Computed values

## PdPt$_{3}$Co$_{2}$Si$_{3}$ (space group #38)
BLYP results
volume: 15 Å³/atom